Formula; Case; Method; Remark; Result
(0001) face of hexagonal-phase La2O3 after hydroxylation, with OH at an areal density of 10.0 nm⁻²; "surface O atom (bonded to H and 3 La; 0.3 Å below the adsorbate-free surface's top heavy atom) beside the adsorbed product of the step O-H* + TaCl5 → O-TaCl4* + HCl, adsorption density 0.83 nm⁻²"; PBEsol ΔSCF on r2SCAN+rVV10 geometries; "its lab check passed, but had no case like this; one of several forms of this termination; the surface is metastable, as it has a lower form; the substrate's O line converged slowly; the product may have lower forms; a little less sure, as it converged slowly"; O 1s CLS relative to the substrate component 1.87 eV
a-HfO2/a-SiO2 stack; "O atom (bonded to 1 Si at 1.61 Å and 1 Hf at 1.99 Å with an angle of 133°; 3.3 Å from the defect's centre; 0.7 Å into the amorphous SiO2 from the interface) at interstitial H (charge -1; 2.3 Å into the amorphous SiO2 from the interface) in a stack"; r2SCAN ΔSCF on HSE06 geometries; "atoms' shifts narrowly missed their lab check; one small model of the interface; includes this model's interface dipole"; O 1s BE shift (reference: mean peak position inside the amorphous HfO2, defect absent) -0.32 eV
a-InGaZnO (In:Ga:Zn = 1:4:1); "O atom (of a hydroxyl; neighbours Ga at 1.98 Å (which has 5 O), In at 2.29 Å (6 O); H at 0.966 Å; 0.97 Å from the defect) at interstitial H (charge -1; as a hydroxyl; nearest metals Ga at 2.4 Å, Ga at 2.4 Å, Ga at 2.5 Å, In at 2.6 Å and Ga at 2.8 Å)"; HSE06 ΔSCF on r2SCAN geometries; "a learned potential made the glass; metals trap two of the electrons, and in HSE06 such forms are almost never as stable as charge +1; includes a lasting rearrangement of the glass; without the cell's charged background, about 0.2 eV higher per unit of positive charge"; O 1s XPS binding energy shift vs. the mean over O atoms in the defect-free film 0.73 eV
amorphous In-Ga-Zn oxide (In:Ga:Zn = 4:2:3); "O atom (neighbours Ga at 1.97 Å (which has 6 O), In at 2.09 Å (4 O), In at 2.09 Å (5 O); 3.55 Å from the defect) at an O vacancy holding one H (charge -1; as H on metal; the missing O was bonded to 1 In, 1 Ga and 2 Zn; nearest metals Ga at 1.7 Å, Zn at 1.9 Å, Zn at 1.9 Å, In at 2.6 Å and Ga at 3.2 Å)"; HSE06 ΔSCF on r2SCAN geometries; "not checked against measurements; a learned potential made the glass; metals trap two of the electrons, and in HSE06 such forms are almost never as stable as charge +1; without the cell's charged background, about 0.2 eV higher per unit of positive charge"; O 1s XPS binding energy shift vs. the mean over O atoms in the defect-free film -0.36 eV
hydroxylated rutile SnO2(110) (OH_t 4.7 nm⁻², OH_br 4.7 nm⁻²); "O atom (in C2H5O; bonded to C, and to Sn of the surface; accepting 2 H bonds from O) of the adsorbed product of the step OH* + EtOH → OEt* + H2O, adsorption density 0.78 nm⁻²"; PBEsol ΔSCF on r2SCAN+rVV10 geometries; "not checked against measurements; the product may have lower forms"; O 1s core-level shift relative to O bonded to H and C in gaseous EtOH -2.60 eV
bare 4H-polytype SiC(11-20); O atom (bonded to H and C) of intact adsorbed acetylacetone (enol), adsorption density 0.93 nm⁻²; HSE06 ΔSCF on r2SCAN+rVV10 geometries; "not checked against measurements; at best metastable, as a reacted form is lower"; O 1s XPS binding-energy shift w.r.t. O bonded to H and C in gas-phase 2,4-pentanedione (Hacac) -1.75 eV
a-Al2O3/a-In3GaZn2O8 stack; "O atom (bonded to 2 Zn at 1.97 to 2.29 Å and 2 In at 2.14 to 2.21 Å; 2.6 Å from the defect's centre; 3.2 Å into the amorphous In3GaZn2O8 from the interface) at an O vacancy (charge 0; 5.2 Å into the amorphous In3GaZn2O8 from the interface) in a stack"; PBEsol ΔSCF on HSE06 geometries; "atoms' shifts narrowly missed their lab check; one small model of the interface"; "change in the same atom's O 1s binding energy on introducing the defect -0.01 eV; contribution of initial-state effects to the oxygen 1s XPS shift compared with the same atom without the defect 0.24 eV; core-hole screening contribution to the O 1s shift with respect to the same atom in the absence of the defect -0.25 eV"
orthorhombic Hf0.5Zr0.5O2 between W(001) electrodes with 6.0 more O per nm²; "O atom (bonded to 2 W at 2.03 to 2.45 Å and 2 Hf at 2.12 to 2.35 Å; 2.4 Å from the defect's centre; 1.7 Å into the orthorhombic Hf0.5Zr0.5O2 from the electrode's outer plane that the polarization points away from) at interstitial H (0.9 Å outside the electrode's outer plane that the polarization points away from) in a stack"; PBEsol ΔSCF on r2SCAN geometries; "atoms' shifts narrowly missed their lab check; one small model of the interface; the stack has a lower, rebuilt form; the shift's zero is unsure by a few tenths of an eV"; "O 1s binding-energy shift relative to the defect-free orthorhombic Hf0.5Zr0.5O2 mean line, 3–5.5 Å from the metal interface -0.54 eV; initial-state part of the O 1s shift (relative to the mean line 3 to 5.5 Å from the metal in the orthorhombic Hf0.5Zr0.5O2 without the defect) 0.10 eV; final-state (screening) part of the O 1s shift (relative to the mean line 3 to 5.5 Å from the metal in the orthorhombic Hf0.5Zr0.5O2 without the defect) -0.64 eV"